DFT results

Li2Tl2US4 [C2/m] by r2SCAN shifted to the HSE06 gap -> calculated excess of the optical onset over the energy gap 0.38 eV, direct absorption edge (α = 10 μm⁻¹) 2.90 eV, α at 589 nm (direct transitions only) 0.00 per μm, ideal solar cell efficiency η (thickness L = 0.5 μm, direct absorption) 9.0 %
Ag2GeS2Se [Cmc21, orthorhombic] by r2SCAN shifted to the HSE06 gap -> calculated excess of the optical onset over the energy gap 0.05 eV, direct absorption edge (α = 10 μm⁻¹) 2.23 eV, α at 589 nm (direct transitions only) 7.6 per μm, ideal solar cell efficiency η (thickness L = 0.5 μm, direct absorption) 30.5 %
N3WY [R3c, rhombohedral] by r2SCAN shifted to the HSE06 gap -> calculated excess of the optical onset over the energy gap 0.09 eV, direct absorption edge (α = 10 μm⁻¹) 2.88 eV, α at 589 nm (direct transitions only) 0.00 per μm, ideal solar cell efficiency η (thickness L = 0.5 μm, direct absorption) 10.0 %
AgBSe2 [P21] by r2SCAN+rVV10 shifted to the HSE06 gap -> calculated excess of the optical onset over the energy gap 0.45 eV, direct absorption edge (α = 10 μm⁻¹) 2.79 eV, α at 589 nm (direct transitions only) 0.92 per μm, ideal solar cell efficiency η (thickness L = 0.5 μm, direct absorption) 20.3 %